Calculated properties

DFT-r2SCAN run on MgNi2Ge (Cmcm) finished: formation enthalpy = -0.25 eV atom⁻¹
DFT-r2SCAN run on BaV2As2 (I4/mmm) (remark: metallic, and in good metals electrons carry most of the heat) finished: bulk/shear modulus ratio = 1.71, longitudinal acoustic velocity = 4.34 km/s, S-wave velocity VS = 2.49 km/s, Debye velocity = 2.76 km/s, Debye temperature θD = 293 K, κph,min = 0.66 W m-1 K-1
DFT-r2SCAN run on Hf2Ni2AlSb (I-42d) finished: calculated electronic band gap = 0.64 eV
DFT-r2SCAN run on Pd2Zn (Pnma) finished: incompressibility = 166 GPa
DFT-r2SCAN run on NaBaLaH6 (P3) finished: Ba NQCC (absolute value) = 0.343 MHz, highest Ba NQR frequency = 0.172 MHz, EFG Vzz (La) = -8.09 ×10²¹ V/m², EFG asymmetry parameter η at the La site = 0.00, La NQCC (absolute value) = 40.3 MHz, highest La NQR frequency = 8.64 MHz
DFT-r2SCAN run on HfZrNiSi2 (C2/m) finished: Zr NQCC (absolute value) = 16.1 MHz, highest Zr NQR frequency = 4.55 MHz, EFG Vzz (Ni) = 2.00 ×10²¹ V/m², EFG asymmetry parameter η at the Ni site = 0.30, Ni NQCC (absolute value) = 7.83 MHz, highest Ni NQR frequency = 3.97 MHz
DFT-r2SCAN run on UTcC2 (Pnma) finished: stiffness coefficient c44 = 147 GPa, stiffness coefficient c55 = 149 GPa, stiffness coefficient c66 = 136 GPa
r²SCAN+rVV10 run on Cs3AcU2Te6 (C2/m) finished: magnetization M = 0.50 Bohr magnetons per atom